Calculated properties

methylated amorphous SiO2 (a model of SiOCH), with 2.8 Si-CH3 and 1.4 OH per nm², reaction Ru(tmm)(CO)3 → Ru(tmm)(CO)2* + CO (Ru(tmm)(CO)3 = tricarbonyl(trimethylenemethane)ruthenium) at a full inhibitor layer of tris(dimethylamino)(methyl)silane (bound by SiMe(NMe2)3 + H* → SiC5H15N2* + C2H7N; 0.7 per nm²), 1.45 nm² cell by r²SCAN+rVV10 (remark: one patch of a glass that a learned potential made; the slab may have a lower form) → q_Bader of the reacting O atom at the transition state -1.67 e, q_Bader of the reacting Ru atom at the transition state 0.85 e, q_Bader of the reacting C atom at the transition state 1.17 e
a-HfO2 with an OH site density of 6.7 sites/nm², reaction O-H* + Hf(NMe2)4 → O-Hf(NMe2)3* + HNMe2 (Hf(NMe2)4 = tetrakis(dimethylamido)hafnium) at a full inhibitor layer of (dimethylamino)trimethylsilane (bound by SiMe3(NMe2) + H* → SiC3H9* + C2H7N; 2.5 per nm²), 1.19 nm² periodic slab model by r²SCAN+rVV10 (remark: one patch of a glass that a learned potential made) → q_Bader of the reacting O atom at the transition state -1.32 e, q_Bader of the reacting H atom at the transition state 0.57 e, q_Bader of the reacting Hf atom at the transition state 2.48 e, q_Bader of the reacting N atom at the transition state -1.23 e